{"formula": "monoclinic Ag3AuTeSe", "sg": "#8", "xc": "M06-SX", "remark": "doubtful: it includes the strain energy of another functional's geometry", "energy relative to the composition-weighted average of Ag4TeSe and Au4TeSe in their P4mm forms [meV per atom]": -15.87}
{"formula": "orthorhombic ordered Al0.5In0.5P", "sg": "#31", "xc": "PET-OMat-S (machine-learned potential)", "mean atomic volume [Å^3/atom]": 23.4}
{"formula": "tetragonal LaAgMo2O8", "sg": "#82", "case": "under biaxial strain of -1.5% in the (001) plane", "xc": "r2SCAN+rVV10", "E_strained − E_unstrained [meV per atom]": 3.089, "average in-plane stress (tensile positive) [GPa]": -2.462}
{"formula": "trigonal In2Al2AsSb3", "sg": "#156", "xc": "r²SCAN", "remark": "doubtful: the gap is so narrow that the bands may be crossed or inverted", "computed E_gap [eV]": 0.11}
{"formula": "hexagonal Sc3RhAl3Si2", "sg": "#189", "xc": "PBEsol+DMFT", "largest long-lived d-shell local moment in the paramagnetic state [μ_B]": 0.000, "largest instantaneous d-shell moment m_inst [μ_B]": 1.139, "quasiparticle mass renormalization": 1.010}
{"formula": "Ti4RuCu", "sg": "P4/mmm", "xc": "PET-OMat-S (machine-learned potential)", "formation energy [eV per atom]": -0.30}
{"formula": "LaCN2Br", "sg": "P21/m", "xc": "GGA-PBEsol", "mean atomic volume [Å^3/atom]": 16.4}
{"formula": "α-oxygen (O)", "case": "external pressure of 3 GPa", "xc": "sX-LDA", "total magnetic moment per atom [μ_B/atom]": 1.00}